Calculated properties

- NaCoF4 in Cmmm, O substituting for F (next to 1 Co), 25% O: DFT (r2SCAN) net magnetic moment of the simulation cell (spin only) 3 Bohr magnetons, largest local magnetic moment (spin contribution) 2.053 Bohr magnetons
- InAl2P3 in P3m1, neutral Al-on-P antisite (next to 1 Al and 3 In), 24-atom cell: RPBE (remark: doubtful) net magnetic moment of the simulation cell (spin only) 0.112 Bohr magnetons, largest local magnetic moment (spin contribution) 0.039 Bohr magnetons
- CdCl2 in R-3m, rhombohedral, Sb at the Cd position (Sb_Cd), 25% Sb: PBEsol+D3 net magnetic moment of the simulation cell (spin only) 1 Bohr magnetons, largest local magnetic moment (spin contribution) 0.904 Bohr magnetons
- BaPbSn2F8, neutral vacant F site (Va_F) (site 3 of 4) in a sheet, 24-atom cell: DFT (PBEsol) net magnetic moment of the simulation cell (spin only) 1 Bohr magnetons, largest local magnetic moment (spin contribution) 0.392 Bohr magnetons
- Al4Te2SeS in P3m1, trigonal, Zn at the Al position (Zn_Al) (site 2 of 4), 1 in 16: DFT (PBEsol) (remark: doubtful) net magnetic moment of the simulation cell (spin only) 0.001 Bohr magnetons, largest local magnetic moment (spin contribution) 0.000 Bohr magnetons
- In3AlP4 in Pmm2, orthorhombic, neutral vacant P site (Va_P) (next to 4 In), 32-atom cell: DFT (PBEsol) (remark: doubtful: the moment doesn't fit the electron count, so bands are partly filled on this k-mesh) net magnetic moment of the simulation cell (spin only) 0.607 Bohr magnetons, largest local magnetic moment (spin contribution) 0.082 Bohr magnetons
- bridgmanite (MgSiO3) in Pnma, orthorhombic, neutral vacant Mg site (Va_Mg), 40-atom cell: PBEsol+D3 net magnetic moment of the simulation cell (spin only) 2 Bohr magnetons, largest local magnetic moment (spin contribution) 0.274 Bohr magnetons
- CrFeO3 in R-3, rhombohedral, Co at the Fe position (Co_Fe), 1 in 8: PBE+U net magnetic moment of the simulation cell (spin only) 15 Bohr magnetons, largest local magnetic moment (spin contribution) 4.197 Bohr magnetons
- dolomite (CaMgC2O6), Al at the C position (Al_C), 1 in 8: vdW-DF-C09 net magnetic moment of the simulation cell (spin only) 1 Bohr magnetons, largest local magnetic moment (spin contribution) 0.298 Bohr magnetons
- C in Fd-3m, cubic, substitutional P (P_C), 1 in 54: DFT-LDA (remark: doubtful) net magnetic moment of the simulation cell (spin only) 0.000 Bohr magnetons, largest local magnetic moment (spin contribution) 0.000 Bohr magnetons
- YSc3O6 in R3, rhombohedral, neutral vacant Y site (Va_Y), 40-atom cell: DFT (PBEsol) net magnetic moment of the simulation cell (spin only) 3 Bohr magnetons, largest local magnetic moment (spin contribution) 0.435 Bohr magnetons
- Al2B3N5 in Cm, Zn substituting for Al (site 1 of 2), 1 in 6: DFT (PBEsol) (remark: doubtful) net magnetic moment of the simulation cell (spin only) 0.484 Bohr magnetons, largest local magnetic moment (spin contribution) 0.083 Bohr magnetons
- Li2SiO3 in Cmc21, orthorhombic, neutral Li-on-Si antisite (Li_Si), 36-atom cell: DFT-LDA net magnetic moment of the simulation cell (spin only) 3 Bohr magnetons, largest local magnetic moment (spin contribution) 0.859 Bohr magnetons
- Cd3ZnTe4 in P-43m, cubic, Ga at the Zn position (Ga_Zn), 1 in 4: DFT (r2SCAN) (remark: doubtful) net magnetic moment of the simulation cell (spin only) 0.499 Bohr magnetons, largest local magnetic moment (spin contribution) 0.122 Bohr magnetons
- VF4, O at the F position (O_F) (1-fold site) in a sheet, 6.25% O: PBE+U net magnetic moment of the simulation cell (spin only) 2.998 Bohr magnetons, largest local magnetic moment (spin contribution) 0.995 Bohr magnetons
- BiSb3Se2Te4, Ti at the Sb position (Ti_Sb) (site 2 of 3) in a sheet, 1 in 6: DFT (PBEsol) (remark: doubtful: the moment doesn't fit the electron count, so bands are partly filled on this k-mesh) net magnetic moment of the simulation cell (spin only) 0.778 Bohr magnetons, largest local magnetic moment (spin contribution) 0.590 Bohr magnetons
- delafossite AgInO2 in R-3m, rhombohedral, P at the O position (P_O), 1 in 14: DFT (PBEsol) net magnetic moment of the simulation cell (spin only) 1 Bohr magnetons, largest local magnetic moment (spin contribution) 0.218 Bohr magnetons
- B6P in R-3m, rhombohedral, Se at the P position (Se_P), 1 in 4: DFT (PBE) (remark: doubtful) net magnetic moment of the simulation cell (spin only) 0.332 Bohr magnetons, largest local magnetic moment (spin contribution) 0.154 Bohr magnetons
- α-quartz GeO2 in P3121, trigonal, Ga at the Ge position (Ga_Ge), 16.7% Ga: DFT (r2SCAN) net magnetic moment of the simulation cell (spin only) 1.001 Bohr magnetons, largest local magnetic moment (spin contribution) 0.391 Bohr magnetons
- Cu2CoSnS4 in I-42m, tetragonal, neutral Co-on-Cu antisite (Co_Cu), 32-atom cell: DFT (r2SCAN) (remark: doubtful: the moment doesn't fit the electron count, so bands are partly filled on this k-mesh) net magnetic moment of the simulation cell (spin only) 2.222 Bohr magnetons, largest local magnetic moment (spin contribution) 2.060 Bohr magnetons
- Mg3ZnTe4 in P-43m, cubic, Al at the Mg position (Al_Mg), 1 in 12: RPBE (remark: doubtful) net magnetic moment of the simulation cell (spin only) 0.092 Bohr magnetons, largest local magnetic moment (spin contribution) 0.014 Bohr magnetons
- HfGeO4 in I41/a, tetragonal, Sc at the Hf position (Sc_Hf), 1 in 4: DFT (r2SCAN) net magnetic moment of the simulation cell (spin only) 1 Bohr magnetons, largest local magnetic moment (spin contribution) 0.078 Bohr magnetons
- B2CSe in R3m, rhombohedral, neutral B-on-C antisite (B_C), 28-atom cell: r2SCAN+rVV10 (remark: doubtful: the moment doesn't fit the electron count, so bands are partly filled on this k-mesh) net magnetic moment of the simulation cell (spin only) 0.555 Bohr magnetons, largest local magnetic moment (spin contribution) 0.041 Bohr magnetons
- Ba2CoO4 in Pnma, orthorhombic, neutral O interstitial (O_i), 28-atom cell: DFT (PBEsol) (remark: not the ground state) net magnetic moment of the simulation cell (spin only) 18 Bohr magnetons, largest local magnetic moment (spin contribution) 2.740 Bohr magnetons
- rock salt PbTe in Fm-3m, cubic, neutral vacant Pb site (Va_Pb), 32-atom cell: DFT (PBE) (remark: doubtful) net magnetic moment of the simulation cell (spin only) 0.497 Bohr magnetons, largest local magnetic moment (spin contribution) 0.040 Bohr magnetons
- Ge9Si in R3m, rhombohedral, In at the Si position (In_Si), 1 in 4: DFT (PBE) (remark: doubtful) net magnetic moment of the simulation cell (spin only) 0.411 Bohr magnetons, largest local magnetic moment (spin contribution) 0.035 Bohr magnetons
- GaP, neutral vacant Ga site (Va_Ga), 32-atom cell: DFT-LDA (remark: doubtful: the moment doesn't fit the electron count, so bands are partly filled on this k-mesh) net magnetic moment of the simulation cell (spin only) 1.889 Bohr magnetons, largest local magnetic moment (spin contribution) 0.125 Bohr magnetons
- HfZr3O8 in Pmm2, orthorhombic, Y at the Zr position (Y_Zr) (site 1 of 2), 1 in 6: DFT (PBEsol) (remark: doubtful) net magnetic moment of the simulation cell (spin only) 0.412 Bohr magnetons, largest local magnetic moment (spin contribution) 0.066 Bohr magnetons
- SrCaTi2O6 in I-42m, Na substituting for Ca, 1 in 4: DFT (PBEsol) (remark: doubtful) net magnetic moment of the simulation cell (spin only) 0.162 Bohr magnetons, largest local magnetic moment (spin contribution) 0.011 Bohr magnetons
- GeSb2S2Te2 in R3m, rhombohedral, neutral vacant Sb site (Va_Sb) (site 1 of 2), 28-atom cell: rVV10 (remark: doubtful) net magnetic moment of the simulation cell (spin only) 0.225 Bohr magnetons, largest local magnetic moment (spin contribution) 0.035 Bohr magnetons
- Y3InC in Pm-3m, cubic, neutral Y-on-In antisite (Y_In), 35-atom cell: DFT (r2SCAN) (remark: doubtful: the moment doesn't fit the electron count, so bands are partly filled on this k-mesh) net magnetic moment of the simulation cell (spin only) 5.128 Bohr magnetons, largest local magnetic moment (spin contribution) 1.046 Bohr magnetons
- Sc2GaAlO6 in Cm, monoclinic, neutral vacant Sc site (Va_Sc) (6-fold site), 30-atom cell: r2SCAN+D3(BJ)-ATM net magnetic moment of the simulation cell (spin only) 3 Bohr magnetons, largest local magnetic moment (spin contribution) 0.734 Bohr magnetons